Q: What does DFT-r2SCAN give for Hf2ZnN (Cmcm, no. 63)?
A: The shear modulus is 107 GPa and the Young's modulus is 265 GPa.

Task: estimate the DFT-r2SCAN result for ScNbGaC (P6_3mc, no. 186).
Answer: shear modulus 102 GPa and Young's modulus 246 GPa

Q: What does r²SCAN+U give for Cu3O2(BO3) (P21/c)?
A: The shear modulus is 46 GPa and the Young's modulus is 115 GPa.

Q: What does DFT-r2SCAN give for Ca3Au (Pnma, no. 62)?
A: The shear modulus is 10 GPa and the Young's modulus is 27 GPa.

Task: estimate the DFT-r2SCAN result for Pb3TiO5 (P21).
Answer: shear modulus 22 GPa and Young's modulus 52 GPa

Task: estimate the DFT-PBEsol result for Li11TiP5 (Cm).
Answer: shear modulus 34 GPa and Young's modulus 79 GPa

Q: What does DFT-r2SCAN give for Y2IrZn (P2_1/m, no. 11)?
A: The shear modulus is 24 GPa and the Young's modulus is 66 GPa.

Task: estimate the r²SCAN+rVV10 result for Ba2LaBiO6 (C2/m).
Answer: shear modulus 43 GPa and Young's modulus 115 GPa

Q: What does DFT-r2SCAN give for Sc3GeTe2 (R-3m, no. 166)?
A: The shear modulus is 45 GPa and the Young's modulus is 110 GPa.

Task: estimate the r²SCAN+rVV10 result for US2O9 (P-1).
Answer: shear modulus 18 GPa and Young's modulus 45 GPa

Task: estimate the DFT-r2SCAN result for CaZnAl3 (I4mm, no. 107).
Answer: shear modulus 53 GPa and Young's modulus 125 GPa

Task: estimate the r²SCAN+rVV10 result for CsGaS2-mC16 (C2/c, no. 15).
Answer: shear modulus 9 GPa and Young's modulus 23 GPa

Q: What does r²SCAN+rVV10 give for Ag2HgSiTe3Se (P1, no. 1)?
A: The shear modulus is 13 GPa and the Young's modulus is 34 GPa.

Q: What does DFT-r2SCAN give for In2ZrSe3 (P2_1/m, no. 11)?
A: The shear modulus is 9 GPa and the Young's modulus is 23 GPa.

Q: What does r²SCAN+D4 give for Sc2SiI2 (R-3m, no. 166)?
A: The shear modulus is 16 GPa and the Young's modulus is 41 GPa.

Task: estimate the DFT-r2SCAN result for Y2Ge (Cmcm, no. 63).
Answer: shear modulus 37 GPa and Young's modulus 93 GPa

Task: estimate the r²SCAN+rVV10 result for Cu4TiSe4 (I-42m, no. 121).
Answer: shear modulus 33 GPa and Young's modulus 85 GPa

Q: What does DFT-r2SCAN give for Li4IrO4 (I4/m, no. 87)?
A: The shear modulus is 27 GPa and the Young's modulus is 72 GPa.

Task: estimate the DFT-r2SCAN result for Mo4GaAlC2 (P-6m2).
Answer: shear modulus 113.2 GPa and Young's modulus 286 GPa

Task: estimate the DFT-r2SCAN result for Mn3Fe3Ga2 (Pmmm, no. 47).
Answer: shear modulus 64 GPa and Young's modulus 163 GPa

Q: What does DFT-r2SCAN give for LaIrGeO (P4/nmm, no. 129)?
A: The shear modulus is 49 GPa and the Young's modulus is 127 GPa.

Task: estimate the DFT-r2SCAN result for Ag2CdSiS4 (Pc, no. 7).
Answer: shear modulus 16 GPa and Young's modulus 44 GPa

Q: What does DFT-r2SCAN give for Zn2SiO4-III (Pnma)?
A: The shear modulus is 38 GPa and the Young's modulus is 100 GPa.

Task: estimate the DFT-r2SCAN result for CdAu2GeS4 (Pna21).
Answer: shear modulus 11 GPa and Young's modulus 28 GPa

Q: What does r²SCAN+U give for LiFeMoO4Cl (P2_1/m, no. 11)?
A: The shear modulus is 25 GPa and the Young's modulus is 65 GPa.

Q: What does r²SCAN+rVV10 give for HoAl3Cl12 (P3_112, no. 151)?
A: The shear modulus is 3 GPa and the Young's modulus is 8 GPa.

Task: estimate the DFT-r2SCAN result for Gd2Fe17C3 (R-3m, no. 166).
Answer: shear modulus 82 GPa and Young's modulus 208 GPa

Q: What does DFT-r2SCAN give for body-centered cubic Mo?
A: The shear modulus is 127 GPa and the Young's modulus is 330 GPa.
In the lab, it shows a shear modulus of 117 GPa (297 K) and a Young's modulus of 320 GPa (bcc).

Q: What does DFT-PBEsol give for TiCrC2 (P63/mmc)?
A: The shear modulus is 200 GPa and the Young's modulus is 494 GPa.

Task: estimate the DFT-r2SCAN result for Pm2SiO4Se (Pbcm, no. 57).
Answer: shear modulus 61 GPa and Young's modulus 155 GPa

Q: What does r²SCAN+rVV10 give for CeTi2O6 (C2/c, no. 15)?
A: The shear modulus is 66 GPa and the Young's modulus is 173 GPa.

Q: What does DFT-r2SCAN give for Y2HfN3 (Immm)?
A: The shear modulus is 152 GPa and the Young's modulus is 364 GPa.